Simulation summary

SrV10O15 in Cmce (+3% uniaxial strain along [010], other dimensions held) was studied in r2SCAN (remark: doubtful), where its tension-positive uniaxial stress equals 12.81 GPa. CsSbF4 in C2 was studied in LDA, where its computed bandgap energy equals 4.30 eV. K3Tl2Br5 in I4/mmm was studied in GW (G0W0 from r²SCAN), where its computed bandgap energy equals 4.36 eV. Cs2MgSnS4 in I-42m was studied in HSE06, where its formation enthalpy equals -1.11 eV/atom.